DFT (r2SCAN) predicts that Ag$_{5}$Cu$_{4}$(101) surface (I4/mmm, #139) (slab thickness = 11.3 Å) has a surface formation energy of 1.23 J m⁻².
DFT (PBEsol) gives HfNi$_{2}$Te$_{3}$(001) surface (C2/m, #12) (slab thickness = 14.2 Å) a surface formation energy of 0.51 J m⁻².
DFT (PBEsol) predicts that PtAl$_{3}$(110) surface (Pnma, #62) (slab thickness = 7.6 Å) has a surface formation energy of 1.32 J m⁻².
DFT (PBEsol) predicts that HfTaAu(100) surface (P4/nmm, #129) (slab thickness = 5.1 Å) has a surface formation energy of 2.31 J m⁻².
SG4 predicts that the (10-10) surface of Sr2Au3Al6 (P-62m) (20.6 Å film) (remark: doubtful: it includes the strain energy of another functional's geometry) has a surface formation energy of 1.06 J m⁻².
DFT (r2SCAN) predicts that Ca$_{3}$Pd$_{2}$Ga$_{3}$Ge(10$\bar{1}$0) surface (P$\bar{6}$2m, #189) (slab thickness = 6.3 Å) has a surface formation energy of 0.97 J m⁻².
DFT (PBEsol) gives Li$_{2}$MgZnN$_{2}$(11$\bar{2}$0) surface (R3m, #160) (slab thickness = 6.9 Å) a surface formation energy of 1.17 J m⁻².
hybrid DFT (HSE06) predicts that the (100) surface of NaNiO2 (Pmmn) (11.2 Å film) (remark: doubtful: it includes the strain energy of another functional's geometry) has a surface formation energy of 0.45 J m⁻².
SG4 predicts that the (010) surface of MoRhP (Pnma) (7.8 Å film) (remark: doubtful: it includes the strain energy of another functional's geometry) has a surface formation energy of 2.80 J m⁻².
BLYP gives MgHf$_{2}$S$_{4}$(110) surface (C2/m, #12) (slab thickness = 10.2 Å) (remark: doubtful: it includes the strain energy of another functional's geometry) a surface formation energy of 0.50 J m⁻².
rev-vdW-DF2 gives W$_{5}$Ag$_{3}$(100) surface (Immm, #71) (slab thickness = 6.7 Å) (remark: doubtful: it includes the strain energy of another functional's geometry) a surface formation energy of 2.02 J m⁻².
PET-OMat-S (machine-learned potential) gives Co$_{2}$AlSi(110) surface (P4/mmm, #123) (slab thickness = 7.6 Å) a surface formation energy of 1.71 J m⁻².
DFT-LDA gives Cs$_{2}$PbCl$_{2}$At$_{2}$(100) surface (I4/mmm, #139) (slab thickness = 8.5 Å) (remark: doubtful: it includes the strain energy of another functional's geometry) a surface formation energy of 0.21 J m⁻².
DFT (r2SCAN) gives Ta$_{2}$Pd(001) surface (Fmmm, #69) (slab thickness = 12.8 Å) a surface formation energy of 3.48 J m⁻².
MACE-MPA-0 (machine-learned potential) predicts that Ga$_{4}$BAs$_{3}$Sb$_{2}$(11$\bar{2}$0) surface (R3m, #160) (slab thickness = 6.0 Å) (remark: doubtful: this method may have relaxed the cell to another structure than the given one) has a surface formation energy of 0.44 J m⁻².
DFT-LDA gives MgPdAuZn(110) surface (F$\bar{4}$3m, #216) (slab thickness = 6.6 Å) (remark: doubtful: it includes the strain energy of another functional's geometry) a surface formation energy of 1.24 J m⁻².